Computed values

compound; symmetry; case; theory; result
(10-10)-oriented hexagonal AlC3Ti4 surface; P6_3/mmc; Al (out of Ti2AlC2) termination above 2 Ti (out of Ti4C2), 2 C (out of Ti2AlC2), Ti2Al (out of Ti2AlC2), Ti2C2 (out of Ti4C2), Ti2C2 (out of Ti2AlC2) and Ti2AlC2; DFT-r2SCAN; change in distance of the outermost Al atoms from the slab midplane on relaxation -0.49 Å
(100)-oriented orthorhombic Ba3BrGaS4 surface; Pnma; Br termination above S; r2SCAN+rVV10; change in distance of the outermost Br atoms from the slab midplane on relaxation 0.03 Å
(210)-oriented cubic barium stannate surface; -; half a plane of BaO termination above SnO2; DFT-r2SCAN; "change in distance of the outermost O atoms from the slab midplane on relaxation -0.08 Å; change in distance of the outermost Ba atoms from the slab midplane on relaxation -0.18 Å"
(100)-oriented tetragonal P2S8Zn3 surface; P-4n2; half a plane of P2S4 termination above 2 S; DFT-r2SCAN; change in distance of the outermost P atoms from the slab midplane on relaxation -0.28 Å
(110)-oriented tetragonal Nb5P4Pd4 surface; I4/m; Pd termination above NbP; DFT-r2SCAN; change in distance of the outermost Pd atoms from the slab midplane on relaxation -0.14 Å
(110)-oriented pentlandite-type Co8RhS8 surface; -; half a plane of Co4S4 termination above Co4RhS4; DFT-r2SCAN; "change in distance of the outermost Co atoms from the slab midplane on relaxation -0.04 Å; change in distance of the outermost S atoms from the slab midplane on relaxation 0.04 Å"
(10-10)-oriented rhombohedral Bi6O12W surface; R-3; Bi termination above BiO (out of BiO2), half a plane of O, O (out of BiO2) and BiO2; DFT-r2SCAN; change in distance of the outermost Bi atoms from the slab midplane on relaxation -0.15 Å
(001)-oriented tetragonal AgAlHg2S4 surface; I-42m; half a plane of Hg termination above 2 S; DFT-r2SCAN; change in distance of the outermost Hg atoms from the slab midplane on relaxation -1.20 Å
(10-11)-oriented rhombohedral CaNi3 surface; R-3m; half a plane of Ca termination above Ni; DFT-r2SCAN; change in distance of the outermost Ca atoms from the slab midplane on relaxation -0.14 Å
GeSe2; Ibam; (010) surface, ending in Se over Ge; r2SCAN+rVV10; change in distance of the outermost Se atoms from the slab midplane on relaxation 0.09 Å
(100)-oriented cubic F6Ni3O6Sb4 surface; I-43m; half a plane of O2F2 termination above 2 Sb; r2SCAN+U; "change in distance of the outermost F atoms from the slab midplane on relaxation -0.14 Å; change in distance of the outermost O atoms from the slab midplane on relaxation 0.03 Å"
(111)-oriented full-Heusler Pd2SnTi surface; -; half a plane of Sn termination above Pd; DFT-r2SCAN; change in distance of the outermost Sn atoms from the slab midplane on relaxation -0.26 Å
(20-1)-oriented monoclinic As4Ba3Cu2 surface; C2/m; BaAs termination above As; r2SCAN+rVV10; "change in distance of the outermost Ba atoms from the slab midplane on relaxation -0.16 Å; change in distance of the outermost As atoms from the slab midplane on relaxation -0.19 Å"
(001)-oriented orthorhombic dimolybdenum carbide surface; Pbcn; Mo termination above C; DFT-r2SCAN; change in distance of the outermost Mo atoms from the slab midplane on relaxation -0.31 Å
(10-10)-oriented NiAs-type molybdenum mononitride surface; P6_3/mmc; N termination above 2 Mo; DFT-r2SCAN; change in distance of the outermost N atoms from the slab midplane on relaxation -0.17 Å
(001)-oriented orthorhombic Sc2Te surface; Pnma; half a plane of Sc termination above Te, Sc, Te, Sc, Sc, Sc, ScTe, ScTe, Sc, Sc, Sc, Te, Sc, Te, 2 Sc and Te; DFT-r2SCAN; change in distance of the outermost Sc atoms from the slab midplane on relaxation -0.32 Å
(100)-oriented orthorhombic tantalum pentoxide surface; Pbam; O termination above Ta; DFT-r2SCAN; change in distance of the outermost O atoms from the slab midplane on relaxation -0.98 Å
rock-salt ScSb; Fm-3m; (110) surface, ending in ScSb over ScSb; r2SCAN+rVV10; "change in distance of the outermost Sc atoms from the slab midplane on relaxation -0.23 Å; change in distance of the outermost Sb atoms from the slab midplane on relaxation 0.19 Å"
(010)-oriented orthorhombic thallium tetrathiophosphate surface; Pnma; Tl termination above S; r2SCAN+rVV10; change in distance of the outermost Tl atoms from the slab midplane on relaxation -0.08 Å
(121)-oriented tetragonal Au4Yb surface; I4/m; Au4Yb termination above Au4Yb; DFT-r2SCAN; "change in distance of the outermost Au atoms from the slab midplane on relaxation 0.00 Å; change in distance of the outermost Yb atoms from the slab midplane on relaxation 0.10 Å"
Be(H2PO2)2; P41212; (001) surface, ending in H over P; r2SCAN+rVV10; change in distance of the outermost H atoms from the slab midplane on relaxation -0.59 Å
(111)-oriented orthorhombic AgCa2Si3 surface; Fmmm; AgSi termination above 2 Ca; DFT-r2SCAN; "change in distance of the outermost Si atoms from the slab midplane on relaxation 0.07 Å; change in distance of the outermost Ag atoms from the slab midplane on relaxation -0.24 Å"
(010)-oriented orthorhombic Au2SiSrTe4 surface; I222; AuTe2 termination above SrSi; r2SCAN+rVV10; "change in distance of the outermost Au atoms from the slab midplane on relaxation 0.06 Å; change in distance of the outermost Te atoms from the slab midplane on relaxation 0.13 Å"
(010)-oriented orthorhombic GaTb surface; Cmcm; Tb termination above Ga; DFT-r2SCAN; change in distance of the outermost Tb atoms from the slab midplane on relaxation -0.11 Å
(0001)-oriented hexagonal Ba3FeIr2O9 surface; P6_3/mmc; half a plane of Fe termination above 3 O; DFT-r2SCAN; change in distance of the outermost Fe atoms from the slab midplane on relaxation -0.43 Å
(0001)-oriented β-molybdenum disilicide surface; -; MoSi2 termination above MoSi2; DFT-r2SCAN; "change in distance of the outermost Mo atoms from the slab midplane on relaxation -0.16 Å; change in distance of the outermost Si atoms from the slab midplane on relaxation 0.04 Å"
(100)-oriented orthorhombic AlGe3Y2 surface; Pnma; Ge termination above Al; DFT-r2SCAN; change in distance of the outermost Ge atoms from the slab midplane on relaxation -0.16 Å
Pr3Tl5; Cmcm; (110) surface, ending in Tl over Tl and 2 Pr; DFT-r2SCAN; change in distance of the outermost Tl atoms from the slab midplane on relaxation 0.04 Å
(001)-oriented orthorhombic Hf2In3Mg surface; Cmmm; half a plane of MgIn2 termination above Hf2In; DFT-r2SCAN; "change in distance of the outermost Mg atoms from the slab midplane on relaxation 0.14 Å; change in distance of the outermost In atoms from the slab midplane on relaxation -0.12 Å"
(111)-oriented cubic TbZn surface; Pm-3m; half a plane of Zn termination above Tb; DFT-r2SCAN; change in distance of the outermost Zn atoms from the slab midplane on relaxation -0.36 Å
(10-10)-oriented trigonal Ag2BaCaSb2 surface; P-3m1; half a plane of BaCa termination above AgSb; r2SCAN+rVV10; "change in distance of the outermost Ba atoms from the slab midplane on relaxation -0.36 Å; change in distance of the outermost Ca atoms from the slab midplane on relaxation -0.44 Å"
(10-1)-oriented monoclinic B2CrF8 surface; C2/c; F termination above F and B; r2SCAN+U; change in distance of the outermost F atoms from the slab midplane on relaxation 0.03 Å